DFT results

V_O–F complex near the SiO₂/polar Al₀.₂₅Ga₀.₇₅N interface, 1.0 Å into amorphous SiO₂ from interface 1 (metal-polar Al₀.₂₅Ga₀.₇₅N(0001)/SiO₂) by DFT (r2SCAN) (remark: one site in one model; not checked against measurements) -> F binding energy (positive if bound) relative to interstitial F 4.1 Å into amorphous SiO₂, Fermi level at the CBM of Al₀.₂₅Ga₀.₇₅N 1.11 eV
amorphous Ga₂O₃, O atom (bonded to 3 Ga; 3.71 Å from the defect) at interstitial H (charge -1; as a hydroxyl; nearest metals Ga at 2.4 Å, Ga at 2.4 Å, Ga at 2.6 Å, Ga at 2.6 Å and Ga at 2.6 Å) by DFT (r2SCAN) (remark: such values missed their lab check; a learned potential made the glass; metals trap two of the electrons; includes a lasting rearrangement of the glass) -> ¹⁷O C_Q 5.41 MHz, electric-field-gradient (EFG) asymmetry η 0.32
a Ga vacancy near the interface of Si3N4 on the polar faces of Al0.25Ga0.75N, 3.2 Å into the Al0.25Ga0.75N from interface 1, the metal face, (0001), of Al0.25Ga0.75N against Si3N4, at a site bonded to 4 N by DFT (r2SCAN) (remark: one site in one model; a broken-symmetry spin state; the same calculation in HSE06 missed its lab check) -> U_eff (q = 0) 1.29 eV
W(110) surface with θ_O = 0.5 ML in threefold hollow sites and (2×1) order, recoil ejection of O from the surface, kicked atom O, the highest in the slab, with 3 O-W bonds to the surface, launched at 25° to the outward surface normal, azimuth random among open directions, cell area 1.13 nm², 0 K by DFT (r2SCAN) (remark: this method missed its lab check on differences between elements' cohesive energies) -> unrelaxed removal energy of neutral O (all atoms fixed) 7.39 eV
a single W adatom on Ti(0001) under 1.5% of biaxial tension by transition-state theory on PBEsol (remark: not checked against measurements; functionals disagree on its spin; the prefactor is assumed, and may be tenfold off) -> exchange frequency per pathway with a surface atom at 25 °C 4.5e+06 s⁻¹, exchange frequency per pathway with a surface atom at 100 °C 9.7e+07 s⁻¹, exchange frequency per pathway with a surface atom at 250 °C 3.5e+09 s⁻¹, exchange frequency per pathway with a surface atom at 400 °C 2.7e+10 s⁻¹
aqueous hydrolysis by water of the Hf-O bond in the hafnium silicate cluster model HfF₃-OSi(OH)₃, extra explicit H2O: 3, medium: pure water, reaction: hydrolysis by PBE0-D3(BJ)/SMD//B3LYP-D4 (remark: this method missed its lab check; the metal has fewer neighbors than in many solids, so may react far more easily than its film; the metal may hold too few waters; ωB97M-V's barriers on metals are below measured ones; forms with a further bridge, which can be much lower, were left out) -> free energy of activation ΔG_act (25 °C, max. rise from reactants or any prior minimum) 64.0 kJ mol⁻¹, lg(k/s⁻¹) per bond from Eyring theory in pure H2O at 25 °C 1.6
Ta₂C (space group #164), V_Ta–O complex, 5 Ta and 1 C around the O atom, C of the host moved out of lattice position by DFT (r2SCAN) (remark: not checked against measurements) -> ZPE-uncorrected E_bind(O_i–vacancy) with attraction taken as positive 1.43 eV, E_b of interstitial O to the vacancy (with ZPE, E_b > 0 for attraction) 1.47 eV
atomic Cl adsorbed on Al-terminated θ-CuAl2(001) precovered with 6.2 C2H5 per nm², 1.46 nm² cell by rev-vdW-DF2 (remark: the surface itself rearranges; the layer has a lower arrangement that the search missed) -> net charge of the adsorbed species by Bader analysis -0.87 e, adsorption-induced work function change -0.01 eV, ω_max of the adsorbate (harmonic) 272 cm^-1
polar orthorhombic (Pca21) Hf0.5Zr0.5O2 with Gd on 6.25% of the cation sites, Ge on 3.12% of the cation sites and compensating vacancies on 1.56% of the O sites, stress-free, one quasi-random Zr15Hf14Gd2GeO63 cell by r2SCAN+rVV10 -> mean atomic charge of O from Bader analysis -1.36 e
wurtzite GaN, defect pair of substitutional As on the N site and substitutional As on the N site, M_tot = 0 μ_B at q = +2, M_tot = 1 μ_B at q = +1 by DD-r2SCAN + one-dimensional multiphonon theory with HSE06 coupling (remark: other routes probably dominate; such values missed their lab check badly, and real capture can be far faster) -> direct nonradiative multiphonon electron capture cross section at T = 300 K, initial charge state +2 5.7e-23 cm²
amorphous ternary oxide containing gallium and zinc in a mole ratio of 1 to 5, Zn atom (bonded to 4 O; 2.20 Å from the defect) at an O vacancy (charge +2; the missing O was bonded to 2 Ga and 1 Zn; nearest metals Ga at 1.9 Å, Zn at 2.2 Å, Zn at 3.3 Å, Zn at 3.5 Å and Zn at 3.5 Å) by DFT (r2SCAN) (remark: such values missed their lab check; a learned potential made the glass; includes a lasting rearrangement of the glass) -> ⁶⁷Zn C_Q 15.3 MHz, electric-field-gradient (EFG) asymmetry η 0.55
diamond(100)-(2×1), with one H on each dimer atom, after replacing 4.0 H per nm² by F, reaction H(surface) + 1/2 F2(g) → F(surface) + 1/2 H2(g), A = 1.01 nm² per surface cell by r2SCAN+rVV10 (remark: this method missed its lab check on metals) -> average ΔE of reaction over the coverage range from zero to the present coverage -2.15 eV
amorphous multicomponent oxide with In, Ga and Zn cations in a mole ratio of 2:3:1, O atom (neighbours Ga at 1.85 Å (which has 4 O), Ga at 1.85 Å (5 O), In at 2.12 Å (3 O); 4.66 Å from the defect) at an O vacancy holding one H (charge 0; as H on metal; the missing O was bonded to 1 In and 2 Ga; nearest metals Ga at 1.8 Å, Ga at 2.0 Å, In at 2.5 Å, In at 2.6 Å and Ga at 3.5 Å) by HSE06 on r2SCAN geometries (remark: not checked against measurements; a learned potential made the glass; it may ionize in a larger cell; this form is never the stable one in HSE06) -> isotropic component of the ¹⁷O hyperfine tensor -95.0 MHz, ¹⁷O HFC tensor principal value of least magnitude -86.0 MHz, intermediate-magnitude principal value of the ¹⁷O hyperfine tensor -87.0 MHz, principal ¹⁷O hyperfine coupling constant of largest magnitude -113 MHz
single S atom on free-standing 1L h-BN with a single B vacancy rimmed by 3 substitutional O atoms, at the top of the permeation barrier by r2SCAN+rVV10 (remark: bonds of the sheet break open) -> sheet deformation energy 5.89 eV, net spin magnetic moment μ_s 0.00 μ_B
clean Cu(100), Si atom (bonded to N and 3 C) of intact adsorbed SiMe3(NMe2), adsorbed at an areal density of 0.99/nm² by RPBE ΔSCF on r2SCAN+rVV10 geometries (remark: not checked against measurements; the hole is probably overscreened in this small cell) -> core-level Si 2p3/2 binding-energy shift (relative to Si bonded to N and 3 C in gaseous SiMe3(NMe2), after adding the adsorbate-free surface's work function) -0.19 eV
surface reaction SiH₂SiH_ads → SiH₂_ads + SiH_ads at the Co/Si-terminated (110) surface of CoSi₂ by r2SCAN+rVV10//rev-vdW-DF2 (remark: not checked against measurements) -> ΔE of reaction with adsorbates at infinite separation -0.08 eV
monoclinic HfO₂, defect pair of substitutional Sn on the Hf site and substitutional N on the O site, charge 0, spin 1/2, on the O site with 3 Hf at a mean 2.08 Å, about C1 symmetry, nucleus: O with 4 Hf at 2.13 to 2.25 Å, 2.98 Å from the atom with the most spin by PBEsol on HSE06 geometries (remark: this charge is never the stable one) -> isotropic hyperfine interaction with the oxygen-17 nucleus -3.74 MHz, ¹⁷O dipolar hyperfine coupling T (A∥ = a_iso + 2T) -2.56 MHz, ¹⁷O quadrupolar coupling constant C_Q -0.71 MHz, Voronoi spin population of the atom 0.016 electrons
α-cristobalite SiO₂(101) with a surface NH₂ density of 4.9 nm⁻², etch step (*O)3SiF + HF(g) + NH3(g) → (*O)2SiF2 + *OH + NH3(g) (HF breaking the Si-O back bond, with NH3 as the proton's relay), 1.63 nm² slab model by rev-vdW-DF2//r2SCAN+rVV10 (remark: r2SCAN+rVV10 missed its lab check on barriers; the surface is metastable, as it has a lower form) -> E_a (from the adsorbed state) 0.90 eV, E_TS (relative to separated reactants) -0.30 eV, back-reaction barrier from an intermediate 0.24 eV
reaction Hf(NH3)Cp2* → Hf(NH3)(Cp)* + (Cp)* on Hf/N-terminated HfN(100) by rev-vdW-DF2 (remark: this method puts whole depositions too far uphill) -> ΔE of reaction with adsorbates at infinite separation 0.18 eV
reaction Ir(hfac)(CO)2* + O* → Ir(CF3C(O)CC(CF3)O)(CO)2* + OH* on Ir(111) precovered with 5.0 O per nm², 1.61 nm² cell, hfac: hexafluoroacetylacetonate by rev-vdW-DF2 (remark: this method missed its lab check on clean surfaces' barriers) -> reaction barrier referenced to the separately adsorbed reactants 1.87 eV
reaction Ru(EtCp)(dmpd)* → Ru(CH3C(CH)CHC(CH2)CH3)(EtCp)* + H* on Ru(10-15) precovered with 1.2 (EtCp) per nm², 1.69 nm² cell, dmpd: 2,4-dimethylpentadienyl by RPBE//rev-vdW-DF2 -> intrinsic activation energy of the surface step, from the adsorbed reactant 0.33 eV, apparent activation barrier, referenced to the gas-phase reactant -0.38 eV, transition-state energy relative to that on the clean surface, both referenced to the gas phase 0.79 eV
the reaction SiH2I2* → SiHI2* + H* on Si-terminated Mo3Si(110) precovered with 8.9 Si per nm², 1.35 nm² cell by optB88-vdW//rev-vdW-DF2 (remark: not checked against measurements; an adsorbed state may be short-lived) -> ΔE of reaction with adsorbates at infinite separation -0.74 eV
gas-phase oxidative addition Rh(MeCp) + CH3CH2I → Rh(C2H5)(MeCp)I by r2SCAN-D4//ωB97X-D3(BJ) (remark: the same calculation in ωB97M-V missed its lab check on transition metals' reaction enthalpies) -> enthalpy of reaction at 298 K -301.7 kJ mol⁻¹
initially bare Si(100), with buckled dimers (p(2×2)), after adsorbing 13.5 S per nm², reaction H2S(g) → S(surface) + H2(g), 1.18 nm² cell by rev-vdW-DF2//r2SCAN+rVV10 (remark: r2SCAN+rVV10 missed its lab check on metals; a rebuilt layer, which a real surface needn't reach) -> average ΔE of reaction over the coverage range from zero to the present coverage -1.30 eV